First-principles data

Formula; System; Method; Remark; Result
CuPN2(110) contacted by copper dialuminide (211); -; r²SCAN+rVV10 with HSE06 band edges; this method failed a lab check: a barrier's change between two metals on one substrate; "electron barrier 2.03 eV; hole barrier 1.26 eV"
Ga2AsSb(110)–titanium monoantimonide interface; -; r²SCAN with HSE06 band edges; this method failed its lab check; "electron barrier -0.07 eV; hole barrier 0.48 eV"
interfacial tellurium impurity on silicon lattice sites, Ti5Si3(10-11) on Si(001); 1.69×10¹⁴ per cm²; DFT-HSE06; "a lone dopant may differ; an idealized interface; the same calculation in r2SCAN failed its lab check"; "electron barrier 0.26 eV; hole barrier 0.89 eV"
Pm-3m RuAl(100) on I4/mmm Ba2SnO4(001); -; r²SCAN+rVV10 with HSE06 band edges; this method failed a lab check: a barrier's change between two metals on one substrate; "electron barrier 1.11 eV; hole barrier 3.31 eV"
praseodymium bromide (10-10) contacted by nickel monoaluminide (110); -; r²SCAN+rVV10 with HSE06 band edges; "this method failed a lab check: a barrier's change between two metals on one substrate; 4f levels left out"; "electron barrier 1.00 eV; hole barrier 3.31 eV"
silicon(110)–barium monosilicide interface, with Al segregated at the interface; -; r²SCAN with HSE06 band edges; this method failed its lab check; "electron barrier 0.55 eV; hole barrier 0.57 eV"
zinc oxide (10-10)–niobium diboride interface; -; r²SCAN with HSE06 band edges; this method failed its lab check; "electron barrier 0.02 eV; hole barrier 2.48 eV"
rubidium trisulfide (110) contacted by niobium carbide (100); -; r²SCAN+rVV10 with HSE06 band edges; this method failed a lab check: a barrier's change between two metals on one substrate; "electron barrier 0.83 eV; hole barrier 1.56 eV"
TaNi3 on SiGe(001); -; r²SCAN with HSE06 band edges; this method failed its lab check; "electron barrier 0.67 eV; hole barrier 0.36 eV"
ScAs on GaN(10-10); -; r²SCAN with HSE06 band edges; this method failed its lab check; "electron barrier 0.65 eV; hole barrier 2.50 eV"
TiAl(101) on BeAl2O4(100) (olivine structure); -; r²SCAN+rVV10 with HSE06 band edges; -; electron barrier 4.54 eV
Th3Sb4(110) contacted by palladium diantimonide (110); -; r²SCAN+rVV10 with HSE06 band edges; this method failed a lab check: a barrier's change between two metals on one substrate; "electron barrier -0.05 eV; hole barrier 0.18 eV"
zinc silicon nitride (010) contacted by NbRh3(110); -; r²SCAN+rVV10 with HSE06 band edges; this method failed a lab check: a barrier's change between two metals on one substrate; "electron barrier 2.60 eV; hole barrier 2.28 eV"
gallium nitride with a Si0.8Nb0.2O1.8N0.2 overlayer; -; r²SCAN with hybrid band edges; "a learned potential made the glass; this method failed a lab check: barrier for electrons"; electron barrier 2.034 eV
gallium arsenide (001)–tantalum monoboride interface; -; r²SCAN with HSE06 band edges; this method failed its lab check; "electron barrier 0.75 eV; hole barrier 0.47 eV"
indium phosphide (110)–AuGa2 interface; -; r²SCAN with HSE06 band edges; "this method failed a lab check: a barrier's change between two contacts on one III–V crystal; this method failed a lab check: a barrier's change between two nitrides or other such compounds on Si or Ge"; "electron barrier 0.39 eV; hole barrier 0.95 eV"
lead zirconate (001) contacted by PtCoO2(01-12); -; r²SCAN+rVV10 with HSE06 band edges; this method failed a lab check: a barrier's change between two metals on one substrate; "electron barrier 1.62 eV; hole barrier 1.91 eV"
TiRh3 on 3C-SiC(001); -; r²SCAN with HSE06 band edges; this method failed its lab check; "electron barrier 0.62 eV; hole barrier 1.61 eV"
tetragonal barium titanate (100) contacted by PrMg(100); -; r²SCAN+rVV10 with HSE06 band edges; "this method failed a lab check: a barrier's change between two metals on one substrate; 4f levels left out"; "electron barrier 0.11 eV; hole barrier 3.17 eV"
titanium aluminide (101)/tin dioxide (100) (rutile type) stack; -; r²SCAN+rVV10 with HSE06 band edges; the interface didn't stay intact; electron barrier -0.56 eV
Gd3BiO3(100) contacted by BaMoO3(100); -; r²SCAN+rVV10 with HSE06 band edges; "this method failed a lab check: a barrier's change between two metals on one substrate; 4f levels left out"; "electron barrier 0.82 eV; hole barrier -0.20 eV"
germanium difluoride (101) contacted by Zr2Ni(110); -; r²SCAN+rVV10 with HSE06 band edges; this method failed a lab check: a barrier's change between two metals on one substrate; "electron barrier 2.25 eV; hole barrier 2.89 eV"
Fm-3m ThP(100) on Pnma LaYO3(100); -; r²SCAN+rVV10 with HSE06 band edges; this method failed a lab check: a barrier's change between two metals on one substrate; "electron barrier 2.15 eV; hole barrier 4.20 eV"
cadmium cyanamide (11-20) contacted by copper dialuminide (101); -; r²SCAN+rVV10 with HSE06 band edges; this method failed a lab check: a barrier's change between two metals on one substrate; "electron barrier 1.46 eV; hole barrier 2.14 eV"